First-principles data

Calculations on the initial uptake of trimethylaluminium with no inhibitor on bare Cu(111) versus amorphous Si3N4 with 4.3 NH2 and 4.3 NH per nm² (10 Pa precursor partial pressure) with transition-state theory on rev-vdW-DF2//r²SCAN+rVV10 (no better than guessing on published processes) (remark: this method missed its lab check on sticking probabilities; first steps on ideal surfaces, not a film's selectivity; one patch of a glass that a learned potential made; the limits are for a further step that takes 1 s or no time; the slab has a lower form; this approach missed its lab check on selectivity; uptake on Cu(111) may be too high) yield a lower limit of log10 of the uptake-rate ratio Cu(111)/Si3N4 at 150 °C of -7.0, a lower limit of log10 of the uptake-rate ratio Cu(111)/Si3N4 at 250 °C of -5.4, a lower limit of log10 of the uptake-rate ratio Cu(111)/Si3N4 at 350 °C of -4.3, a log10(uptake rate on Cu(111) / uptake rate on Si3N4) at 150 °C, upper limit of 0.6, a log10(uptake rate on Cu(111) / uptake rate on Si3N4) at 250 °C, upper limit of 1.5 and a log10(uptake rate on Cu(111) / uptake rate on Si3N4) at 350 °C, upper limit of 1.9.